Simulation summary

formula & space group & case & theory & remark & result \\
\hline
Hf4Ir3Rh3 & Cmmm & 1 + 1 superlattice & PET-OMAD-S (machine-learned potential) & - & atomic volume 16.5 Å^3/atom \\
tetragonal Cu$_{3}$Hf$_{2}$ & P4/nmm & - & SevenNet-0 (machine-learned potential) & - & elastic constant C$_{44}$ 33.31 GPa; highest zone-center phonon frequency of the computed cell 205.2 cm^-1; Poisson's ratio (Voigt–Reuss–Hill average) 0.407; polycrystalline P-wave velocity 3.939 km s⁻¹; speed of sound (shear waves, polycrystal) 1.560 km s⁻¹; elastic-constant Debye temperature T$_{D}$ 209.1 K \\
NbFe2Pt & P4/mmm & - & LDA & doubtful: it includes the strain energy of another functional's geometry & ΔH$_{f}$ -0.30 eV/atom \\
orthorhombic Ni$_{2}$Cu$_{2}$RhTi & Imm2 & (1+1) SL & HISS & - & theoretical band gap 0.00 eV \\
wolframite-type gallium orthoniobate & - & - & MACE-MPA-0 (machine-learned potential) & - & elastic-constant Debye temperature T$_{D}$ 495.4 K \\
hexagonal InScTe$_{2}$ & P$\bar{6}$m2 & (4+4) SL & LDA & doubtful: it includes the strain energy of another functional's geometry & ΔH$_{f}$ -0.78 eV/atom \\
hexagonal TaLiO$_{2}$ & P6$_{3}$/mmc & - & TPSS & doubtful & electron band mass 1.41 mₑ \\
Hf2SiGeO8 & I-4m2 & 1 + 1 superlattice & HSE06 & - & atomic volume 11.1 Å^3/atom \\